zinc-blende GeSi (F-43m), K on Ge's site / r2SCAN / K–Si nearest-neighbour bond length for charge +1: 2.99 angstrom / displacement of K from the lattice site in charge state +1: 1.08 angstrom / K–Si nearest-neighbour bond length for charge 0: 2.78 angstrom / displacement of K from the lattice site in charge state 0: 1.37 angstrom